{"compound": "CaCo2BP", "space_group": "No. 107", "system": "iron dopant on a cobalt site (Fe_Co), 1 out of 10", "method": "r²SCAN", "lattice constant a [Å]": 3.611, "lattice constant c [Å]": 10.30, "mean distance from the doped site to its 4 nearest neighbours [Å]": 2.056, "change in volume per atom [%]": 0.019}